With WC, we obtain for Li₂PbGeS₃Se [Cm] (remark: doubtful: it includes the strain energy of another functional's geometry) an E_form of -0.85 eV/atom.

With BLYP, we obtain for Pb₃Sn₂SSe₄ [R3m] (remark: doubtful: it includes the strain energy of another functional's geometry) an E_form of -0.58 eV/atom.

Calculations on Pt₆Ga₈Si [R3̄] with SCAN+rVV10 (remark: doubtful: it includes the strain energy of another functional's geometry) yield an E_form of -0.70 eV/atom.

With r2SCAN, we obtain for Ca4Zn2Al [R-3m] an E_form of -0.16 eV/atom.

Calculations on Mn₄CoAl₅ [P4/mmm] with AM05 (remark: doubtful: it includes the strain energy of another functional's geometry) yield an E_form of -0.29 eV/atom.

With WC, we obtain for ordered Hg₀.₃₇₅Zn₀.₆₂₅S₀.₈₇₅Se₀.₁₂₅ [P3m1] (remark: doubtful: it includes the strain energy of another functional's geometry) an E_form of -0.54 eV/atom.

Calculations on Co₂Al₂Cu [R3m] with MACE-MPA-0 (machine-learned potential) yield an E_form of -0.12 eV/atom.

Calculations on FeNiB2 [Amm2] with PBEsol yield an E_form of -0.38 eV/atom.

Calculations on PdPt₄ [C2/m] with PBEsol yield an E_form of -0.02 eV/atom.

With r²SCAN+rVV10, we obtain for V₃Ga [P6₃/mmc] an E_form of -0.14 eV/atom.

With PBEsol, we obtain for BaWAs₃ [C2/m] an E_form of -0.24 eV/atom.

With PBEsol, we obtain for Sr₂RuPd₃Ga₄ [P4̄m2] an E_form of -0.62 eV/atom.

With GAM, we obtain for RuMo₅Cu₂ [P6̄m2] (remark: doubtful: it includes the strain energy of another functional's geometry) an E_form of 0.47 eV/atom.

With PBEsol, we obtain for RbCuSe [P6₃/mmc] an E_form of -0.64 eV/atom.

With RPA@PBEsol, we obtain for VAu [P4/mmm] (remark: doubtful: it includes the strain energy of another functional's geometry) an E_form of 0.00 eV/atom.

Calculations on ordered Zn₀.₇₅Hg₀.₂₅S [Pmm2] with HSE06 yield an E_form of -0.75 eV/atom.

With rev-vdW-DF2, we obtain for TaNb₂WSe₈ [Pmm2] an E_form of -0.76 eV/atom.

Calculations on Mg₂Lu₃In [Cmmm] with MS0 (remark: doubtful: it includes the strain energy of another functional's geometry) yield an E_form of -0.23 eV/atom.

With HSE06, we obtain for ZnSnO₃ [I4/mcm] an E_form of -1.27 eV/atom.

Calculations on Hf₆CSb [R3̄] with MACE-MPA-0 (machine-learned potential) yield an E_form of -0.37 eV/atom.

Calculations on AgHgAl2O4 [P-6m2] with N12 yield an E_form of -1.88 eV/atom.

Calculations on CaZnAsH [R3̄m] with r²SCAN-L (remark: doubtful: it includes the strain energy of another functional's geometry) yield an E_form of -0.78 eV/atom.

Calculations on Ti₂Co [Fd3̄m] with LDA (remark: doubtful: it includes the strain energy of another functional's geometry) yield an E_form of -0.33 eV/atom.

Calculations on TaW3SSe7 [P3m1] with rev-vdW-DF2 yield an E_form of -0.65 eV/atom.

Calculations on ordered Ba₁.₅Ca₀.₅GeO₄ [P3̄m1] with HSE06 yield an E_form of -2.63 eV/atom.

Calculations on Cu2CaSiS3Se [Cm] with revTPSS (remark: doubtful: it includes the strain energy of another functional's geometry) yield an E_form of -0.78 eV/atom.

Calculations on FeCo₄Ga₅ [P4/mmm] with LDA (remark: doubtful: it includes the strain energy of another functional's geometry) yield an E_form of -0.29 eV/atom.

Calculations on C₆H₂₂Cl₄N₂Sn [P1̄] with LDA (remark: doubtful: it includes the strain energy of another functional's geometry) yield an E_form of -0.50 eV/atom.

Calculations on Ag₃Cd₂PO₆ [C2/m] with MACE-MPA-0 (machine-learned potential) yield an E_form of -1.06 eV/atom.

Calculations on Ru₆CoNi₃ [P4mm] with r2SCAN (remark: doubtful: it includes the strain energy of another functional's geometry) yield an E_form of 0.20 eV/atom.

Calculations on orpiment (As₂S₃) with PET-MAD-S 1.6+D3(BJ) (machine-learned potential) yield an E_form of -0.24 eV/atom. Measurements on it find a formation enthalpy of -85.8 kJ/mol (α, orpiment, 298.15 K).

Calculations on TaTiSi₃C₅ [Cm] with PBEsol yield an E_form of -0.03 eV/atom.